Calculated properties

compound, case, functional, remark, E_seg at the most stable site vs. the same site type in bulk RuAl (negative if bound) [eV]
P on the Al site at the Σ3 (111)[1-10] symmetric tilt grain boundary of CsCl-type RuAl, solute coverage 1.62 atoms/nm², GGA-PBEsol, not checked against measurements, -0.08